## pristine W(110), tetrakis(dimethylamido)hafnium adsorbed on a full inhibitor layer of pentanenitrile (bound by BuCN → C5H8N* + ½ H2; 2.7 per nm²), 1.48 nm² cell, gas at 10 Pa
transition-state theory on rev-vdW-DF2//r2SCAN+rVV10 results
remark: not checked against measurements; with estimated vibrations
log10 of the equilibrium fractional coverage by the intact molecule, ignoring reactions (250 °C): -8.7

## pristine Ru(0001), triisobutylaluminium adsorbed on a full inhibitor layer of butanethiol (bound by BuSH → C4H9S* + ½ H2; 5.7 per nm²), less one molecule per cell,, 1.57 nm² cell, gas at 10 Pa
transition-state theory on rev-vdW-DF2//r2SCAN+rVV10 results
remark: not checked against measurements; with estimated vibrations
log10 of the equilibrium fractional coverage by the intact molecule, ignoring reactions (250 °C): -9.6

## pristine Cu(111), reaction [C4H3S]* + HfCp(NMe2)3 → NMe2* + [C4H3S]Hf(C5H5)(NMe2)2* (HfCp(NMe2)3 = (cyclopentadienyl)tris(dimethylamido)hafnium) at a full inhibitor layer of thiophene (bound by thiophene → C4H3S* + ½ H2; 4.7 per nm²), 1.48 nm² cell, gas at 10 Pa
transition-state theory on optB88-vdW//r2SCAN+rVV10 results
remark: not checked against measurements; a structure isn't fully relaxed; from a constrained structure, not a true saddle; the final products' energy is unknown; with estimated vibrations
log10 of the net rate per site in s⁻¹, ignoring competing reactions (150 °C): -38.1
log10 of the net rate per site in s⁻¹, ignoring competing reactions (250 °C): -31.4
log10 of the net rate per site in s⁻¹, ignoring competing reactions (350 °C): -26.7

## amorphous Al2O3 with 7.2 OH per nm², reaction O-H* + MoO2Cl2 → O-MoO2Cl* + HCl at a full inhibitor layer of octylphosphonic acid (bound by OctPO3H2 → OctPO3H2*; 4.5 per nm²), 1.11 nm² cell
rev-vdW-DF2//r2SCAN+rVV10 results
remark: not checked against measurements; an unconfirmed saddle; one patch of a glass that a learned potential made; the reference layer relaxed to a lower form; the slab has a lower form
transition-state energy (relative to the separated reactants): 1.97 eV
activation barrier (from the adsorbed state): 2.30 eV

## amorphous SiO2 with 4.1 OH/nm², TiI4 adsorbed on a full inhibitor layer of (dimethylamino)trimethylsilane (bound by SiMe3(NMe2) + H* → SiC3H9* + C2H7N; 2.8 per nm²), 1.45 nm² cell, gas at 10 Pa
transition-state theory on r2SCAN+rVV10 results
remark: not checked against measurements; one patch of a glass that a learned potential made; the slab has a lower form; with estimated vibrations
log10 of the equilibrium fractional coverage by the intact molecule, ignoring reactions (400 °C): -11.0

## dimerized Si(100)-(2×1) slab bearing one NH2 per dimer along one side of the row and one H per dimer along the other, reaction [C4H9S]* + Ru(tmm)(CO)3 → [C4H9S]Ru(tmm)(CO)2* + CO (Ru(tmm)(CO)3 = tricarbonyl(trimethylenemethane)ruthenium) at a full inhibitor layer of butanethiol (bound by BuSH + NH2* → C4H9S* + NH3; 3.4 per nm²), 1.18 nm² cell
optB88-vdW//r2SCAN+rVV10 results
remark: not checked against measurements
reaction energy (from the separated reactants to the adsorbed products): 0.59 eV
reaction energy (from the separated reactants to the separated products): 0.60 eV

## AlN(0001), with NH2 on three in four of the top Al atoms and NH3 on the rest, carrying the product of RuCpEt(CO)2 → Ru(C5H5)Et(CO)* + CO, reaction Ru(C5H5)Et(CO)* + H2 → RuH(C5H5)(CO)* + C2H6, 1.00 nm² cell
HSE06-D3(BJ)//r2SCAN+rVV10 results
remark: not checked against measurements; the polar slab has an unscreened field; the precursor's own reaction is doubtful
reaction energy (from the separated reactants to the separated products): -1.08 eV

## pristine Mo(110), reaction [C4H9S]* + Si(NCO)4 → NCO* + [C4H9S]Si(NCO)3 at a full inhibitor layer of butanethiol (bound by BuSH → C4H9S* + ½ H2; 5.9 per nm²), 1.54 nm² cell
rev-vdW-DF2//r2SCAN+rVV10 results
remark: not checked against measurements; the top may be a constrained point on the way into the layer
transition-state energy (relative to the separated reactants): 2.38 eV

## model of the native oxide film on cobalt, wurtzite CoO(0001) with bridging OH at a surface density of 5.7 nm⁻², bis(ethylbenzene)molybdenum adsorbed, 1.40 nm² cell
transition-state theory on rev-vdW-DF2//r2SCAN+rVV10 results
remark: not checked against measurements; this method nearly closes the oxide's gap
Arrhenius activation energy of molecular desorption (250 °C): 0.79 eV
log10 of the rate constant of molecular desorption in s⁻¹ (150 °C): 8.9
log10 of the rate constant of molecular desorption in s⁻¹ (250 °C): 10.7
log10 of the rate constant of molecular desorption in s⁻¹ (350 °C): 12.0
log10 of the rate constant of molecular desorption in s⁻¹ (450 °C): 12.8

## aminated (001) facet of monoclinic HfO2 with bridge sites occupied by NH2 at 3.8 groups/nm² and OH at 3.8 groups/nm², reaction N-H* + RuO4 → N-RuO3(OH)* (with one of the surface's N pulled off it and onto the Ru in the product's settled form), 1.06 nm² cell
HSE06-D3(BJ)//r2SCAN+rVV10 results
remark: r2SCAN+rVV10 missed its lab check on barriers; the slab has a lower form
transition-state energy (relative to the separated reactants): 0.75 eV

## clean TiN (100) facet, tricarbonyl(trimethylenemethane)ruthenium adsorbed on a full inhibitor layer of 1,3-diisopropylimidazol-2-ylidene (bound by IiPr → C9H15N2* + ½ H2; 1.7 per nm²), 1.78 nm² cell
transition-state theory on optB88-vdW//r2SCAN+rVV10 results
remark: not checked against measurements; its electronic state is in doubt; with estimated vibrations
Arrhenius activation energy of molecular desorption (250 °C): 0.99 eV
log10 of the rate constant of molecular desorption in s⁻¹ (150 °C): 7.6
log10 of the rate constant of molecular desorption in s⁻¹ (250 °C): 9.8
log10 of the rate constant of molecular desorption in s⁻¹ (350 °C): 11.4

## clean distorted cubic-phase TaN(100), (2,4-dimethylpentadienyl)(ethylcyclopentadienyl)ruthenium adsorbed, 1.54 nm² cell
optB88-vdW//r2SCAN+rVV10 results
remark: not checked against measurements; crowded by its periodic images; its electronic state is in doubt; the adsorbed molecule has a nearly broken bond; the ideal slab's distortion is peculiar to this cell
molecular adsorption energy (negative if bound): -3.16 eV